Calculated properties

Calculations on gaseous Rh(dmae)2 (name: bis(2-dimethylaminoethoxo)rhodium) with ωB97M-V//ωB97X-D3(BJ) yield a ground-state spin multiplicity (2S + 1) of 2. With ωB97M-V//ωB97X-D3(BJ), we obtain for gaseous MoH2(SiH3)Cp a spin multiplicity of the ground state of 3. Calculations on gaseous WBr with ωB97M-V//PBE0-D3(BJ) yield a ground-state multiplicity of 6. With ωB97M-V//ωB97X-D3(BJ), we obtain for gaseous WCl4⁺ (cation of: tungsten tetrachloride) a ground-state spin multiplicity (2S + 1) of 2. Calculations on gaseous Mo(CO)2(NH3)⁻ (anion of: amminedicarbonylmolybdenum) with ωB97M-V//ωB97X-D3(BJ) yield a ground-state spin multiplicity (2S + 1) of 2. Calculations on gaseous Ru(Me-amd)2(CO)⁺ (cation of: carbonylbis(N,N'-dimethylacetamidinato)ruthenium) with ωB97M-V//ωB97X-D3(BJ) yield a ground-state spin multiplicity (2S + 1) of 2. Calculations on gaseous Rh(acac)(C4H6) (C4H6: butadiene, acac: acetylacetonato) with ωB97M-V//PBE0-D3(BJ) yield a ground-state multiplicity of 1. Calculations on gaseous RuBr2⁺ (cation of: ruthenium dibromide) with ωB97M-V//ωB97X-D3(BJ) (remark: a ground state's spin is unsure) yield a ground-state spin multiplicity (2S + 1) of 4. With ωB97M-V//PBE0-D3(BJ), we obtain for gaseous Cu(Me-amd) (Me-amd: N,N'-dimethylacetamidinate) a ground-state multiplicity of 1. With ωB97M-V//ωB97X-D3(BJ), we obtain for gaseous MoCp(CO)3 a spin multiplicity of the ground state of 2. Calculations on gaseous LaCl2 with ωB97M-V//PBE0-D3(BJ) yield a ground-state multiplicity of 2. With ωB97M-V//ωB97X-D3(BJ), we obtain for gaseous ReO2(NH2) (name: amidodioxorhenium) a ground-state spin multiplicity (2S + 1) of 1. Calculations on gaseous Mn(MeCp)(CO)2 (name: dicarbonyl(methylcyclopentadienyl)manganese) with ωB97M-V//ωB97X-D3(BJ) (remark: a ground state's spin is unsure) yield a ground-state spin multiplicity (2S + 1) of 3. With ωB97M-V//ωB97X-D3(BJ), we obtain for gaseous RhCp(NCMe) (name: (acetonitrile)(cyclopentadienyl)rhodium) a ground-state spin multiplicity (2S + 1) of 3. With ωB97M-V//ωB97X-D3(BJ), we obtain for gaseous TaH2⁻ (anion of: tantalum dihydride) (remark: a ground state's spin is unsure) a ground-state spin multiplicity (2S + 1) of 3. With ωB97M-V//ωB97X-D3(BJ), we obtain for gaseous CrF4 (name: chromium tetrafluoride) a ground-state spin multiplicity (2S + 1) of 3.